{"formula": "YRhC2", "sg": "Amm2, #38", "xc": "PET-MAD-S 1.6 (machine-learned potential)", "bulk modulus B_0 [GPa]": 168}
{"formula": "Sn2GePb7", "sg": "R3m, #160", "xc": "MACE-MPA-0 (machine-learned potential)", "bulk modulus B_0 [GPa]": 29}